ReW2O9 (Cmmm, No. 65), V_O^0 (site 3 of 4), 24-atom cell, from the pure elements by rSCAN (remark: doubtful: it includes the strain energy of another functional's geometry) -> formation enthalpy 4.34 eV
CoPtNi (P3m1), (11-20) surface, 6.5 Å film by DFT (PBEsol) -> WF 4.85 eV
ordered AlP0.5As0.5 (R3m, No. 160), Se_As, under +1.5% of biaxial strain in the (0001) plane ({111} on the underlying cubic axes), 1 in 7 by PET-OMat-S (machine-learned potential) -> energy of substitution -0.22 eV
(0 1 0) AlGa2Sb3 surface (Imm2, No. 44), 19.5 Å film by DFT (PBEsol) -> ionisation energy 4.63 eV
InBeN (Cmce), (001) surface, 7.5 Å film by r2SCAN meta-GGA -> electron affinity (EA) 4.30 eV
(0 0 1) SC16 AlAs surface, 10.4 Å film by HSE06@PBE -> calculated smallest direct gap 2.146 eV [experiment: bulk AlAs (F-43m): smallest direct gap = 3.02 eV]
(1 1 0) rocksalt SnSb surface, 12.9 Å film by DFT (PBEsol) -> nearest-neighbor distance averaged over all atoms 2.941 Å, film thickness (nucleus to nucleus) 10.78 Å, closest atom–atom distance 2.913 Å
BiCdO2Cl, V_Cd^0 in a sheet, 20-atom cell by RPBE+D3 (remark: doubtful) -> ionisation energy 6.33 eV
NbVW2 (P2/m), Re substituting for W (next to 4 V and 4 W), 6.25% Re by DFT (PBE) -> DOS near EF (about ±0.4 eV) 0.736 states/eV per atom
ordered SnS1.5Se0.5 (Imm2, No. 44), P_S (site 3 of 3), 1 in 12 by DFT (PBE) -> energy of substitution 1.96 eV
ordered Ta0.5Nb0.5C (P4/mmm, No. 123) by DFT (PBEsol) -> V/N 11.0 Å^3/atom
WMo3Se6Te2, nanosheet by r2SCAN meta-GGA -> nearest-neighbor distance averaged over all atoms 2.564 Å, separation of the outermost nuclei along the surface normal 3.529 Å, a-axis length 6.754 Å, lattice constant b 11.69 Å, mean nearest-neighbour (NN) distance of tungsten for a coordination number of 6 2.568 Å, mean nearest-neighbour (NN) distance of molybdenum for a coordination number of 6 2.587 Å
(1 1 0) chalcopyrite InCuS2 surface, 7.9 Å film by DFT (PBE) -> ionisation energy 5.08 eV [experiment: InCuS2 (I-42d): ionisation energy = 5.05 eV]
ordered Sn2.5Ge0.5N4 (Pm, No. 6) by DFT (PBEsol) (remark: doubtful: the gap is so narrow that the bands may be inverted) -> electron effective mass 0.11 m0
ordered W0.5Mo0.5Te2 (Pmma, No. 51) by WC (remark: doubtful: it includes the strain energy of another functional's geometry) -> heat of formation -0.14 eV per atom
MnS2 (Fd-3m, No. 227) by DFT-LDA -> DOS near EF (about ±0.4 eV) 0.513 states/eV per atom, highest spin moment of any atom 2.583 μ_B [experiment: MnS2 (Pa-3): ordered moment = 5 μB (for Mn, 4.2 K)]